First-principles data

Formula; Case; Method; Remark; Total intrinsic atomic orbital (IAO) charge on the outer waters [e]
aqueous species Mn(NH2OH)2(H2O)4²⁺; "octahedral, sextet, ligand bound by 1 O on N and 1 amine N, protonated at O on N and amine N; ligand, in any protonation state: hydroxylamine"; ωB97M-V/SMD//B3LYP-D4 with 12 explicit outer waters; -; 0.44
[ReO3Cl(OH)(H2O)]⁻ in aqueous solution; octahedral, singlet; ωB97M-V/SMD//B3LYP-D4 with 12 explicit outer waters; a species may have a lower form; -0.16
[TiO(C2H3O2)2(H2O)2] dissolved in water; "pentagonal bipyramidal, singlet, ligand bound by 4 carboxyl O; ligand, in any protonation state: acetate"; ωB97M-V/SMD//B3LYP-D4 with 12 explicit outer waters; -; 0.02
aqueous [Fe(CN)6]⁴⁻; "octahedral, singlet, ligand bound by 6 C; ligand, in any protonation state: cyanide"; ωB97M-V/SMD//B3LYP-D4 with 12 explicit outer waters; -; -0.76
aqueous [CoF3(OH)(H2O)2]²⁻; octahedral, quartet; ωB97M-V/SMD//B3LYP-D4 with 12 explicit outer waters; -; -0.61
[NbOF(OH)2(H2O)2] dissolved in water; octahedral, singlet; ωB97M-V/SMD//B3LYP-D4 with 12 explicit outer waters; -; 0.19
[Ni(SO3)(H2O)5] dissolved in water; "octahedral, triplet, ligand bound by 1 O; ligand, in any protonation state: sulfite"; ωB97M-V/SMD//B3LYP-D4 with 12 explicit outer waters; -; 0.04
[Zn(CHN4)(H2O)5]⁺(aq); "octahedral, singlet, ligand bound by 1 ring N; ligand, in any protonation state: tetrazolate"; ωB97M-V/SMD//B3LYP-D4 with 12 explicit outer waters; -; 0.31
[Mg(C2O4)(H2O)4] dissolved in water; "octahedral, singlet, ligand bound by 2 carboxyl O; ligand, in any protonation state: oxalate"; ωB97M-V/SMD//B3LYP-D4 with 12 explicit outer waters; -; 0.16
aqueous [Cu(C3H2O4)(OH)]²⁻ ion; "linear, singlet, ligand bound by 1 carboxyl O; ligand, in any protonation state: malonate"; ωB97M-V/SMD//B3LYP-D4 with 12 explicit outer waters; -; -0.67
aqueous [MoOF5(OH)]²⁻ ion; pentagonal bipyramidal, singlet; ωB97M-V/SMD//B3LYP-D4 with 12 explicit outer waters; -; -0.29
[Cu(C2H7NO)(H2O)]⁺(aq); "linear, singlet, ligand bound by 1 amine N, protonated at alcohol O; ligand, in any protonation state: ethanolamine"; ωB97M-V/SMD//B3LYP-D4 with 12 explicit outer waters; -; 0.17
aqueous [MoOF(OH)4]²⁻ ion; octahedral, doublet; ωB97M-V/SMD//B3LYP-D4 with 12 explicit outer waters; -; -0.59
aqueous [Ga(C4H3O6)(H2O)3]; "octahedral, singlet, ligand bound by 1 alcohol O and 2 carboxyl O, protonated at alcohol O; ligand, in any protonation state: L-tartrate"; ωB97M-V/SMD//B3LYP-D4 with 12 explicit outer waters; -; 0.19
aqueous [Cu(SO4)(OH)]²⁻ ion; "linear, singlet, ligand bound by 1 sulfuryl O; ligand, in any protonation state: sulfate"; ωB97M-V/SMD//B3LYP-D4 with 12 explicit outer waters; -; -0.56
[Mn(NH3)(OH)(H2O)4]⁺(aq); octahedral, sextet; ωB97M-V/SMD//B3LYP-D4 with 12 explicit outer waters; -; 0.10